Computed values

crystal, symmetry, system, expt., theory, result
GaYO3, R32, -, -, SevenNet-l3i5+D3(BJ) (machine-learned potential), softest optical mode frequency at q = 0 (negative if unstable) 126.4 cm-1
tetragonal perovskite PTO, -, uniaxial [110] strain of +1.5%, "unstrained PbTiO3 (P4mm): electronic permittivity 6.25, refractive index 2.668 (ceramic, at 633 nm)", PBE, softest optical mode frequency at q = 0 (negative if unstable) 91.98 cm-1; mean electronic dielectric constant ε∞ 6.198; n∞ (orientational average) 2.490
C2Si, P3m1, -3.6% biaxial strain in the (0001) plane, -, CHGNet 0.3.0 (machine-learned potential), softest optical mode frequency at q = 0 (negative if unstable) 201.4 cm-1
Al3NP2, C222, -, -, MACE-MPA-0 (machine-learned potential), softest optical mode frequency at q = 0 (negative if unstable) 117.9 cm-1
AlGaInN3, Cm, -, -, PET-OMat-S (machine-learned potential), softest optical mode frequency at q = 0 (negative if unstable) 90.41 cm-1
AlZn3Na, P6/mmm, -, -, PET-MAD-S 1.6 (machine-learned potential), softest optical mode frequency at q = 0 (negative if unstable) 69.35 cm-1
NiO, P42/mmc, -, -, PBE, softest optical mode frequency at q = 0 (negative if unstable) 227.1 cm-1
Sn2CaSrO6, P4/mmm, -, -, MACE-MPA-0 (machine-learned potential), softest optical mode frequency at q = 0 (negative if unstable) -127.7 cm-1